compound & space group & system & theory & DOS within ~0.4 eV of E$_{F}$ [states/eV per atom] \\
\hline
monoclinic Bi$_{2}$O$_{5}$ & C2/c & - & PBEsol & 0.550 \\
Ta4FeP & P4/mcc & -1.2% biaxial strain in the (001) plane & SCAN & 0.741 \\